Computed values

ReMoO6 (space group P4mm) was studied in GGA-PBEsol, where its ΔE relative to the P4212 configuration equals -6.582 meV atom⁻¹.